crystal  symmetry  case  theory  remark  result
HfSSe  P3m1  -  PBE+D3(BJ)  -  length of lattice vector a 3.655 angstrom; c lattice constant 29.63 angstrom; theoretical density 7.013 g/cm³; ⟨dNN⟩ 2.588 angstrom
NbPtS4  P2/m  under 2 GPa pressure  PBE+D3(BJ)  -  length of lattice vector a 5.278 angstrom; unit-cell edge length b 3.471 angstrom; c lattice constant 5.889 angstrom; theoretical density 6.407 g/cm³; ⟨dNN⟩ 2.416 angstrom; minimum first-shell coordination distance d_min of Nb 2.430 angstrom
Ni2Ga2O5  P63/mmc  -  PBE+U  -  length of lattice vector a 3.224 angstrom; c lattice constant 22.22 angstrom
Ca2MnO6Ti  P4/mmm  -  DFT-LDA  not the ground state  length of lattice vector a 3.755 angstrom; c lattice constant 7.453 angstrom; theoretical density 4.407 g/cm³; ⟨dNN⟩ 2.003 angstrom